With BLYP, we obtain for ZrHfN₂ [P4/mmm] an electronic DOS in a window of about ±0.2 eV centered on the Fermi energy of 0.305 states/eV per atom and a mean Fermi speed of 10.33 10⁵ m/s.

Calculations on a two-dimensional crystal of orthorhombic WTe₂ (3-layer stack) with optB88-vdW yield an electronic DOS in a window of about ±0.2 eV centered on the Fermi energy of 0.197 states/eV per atom.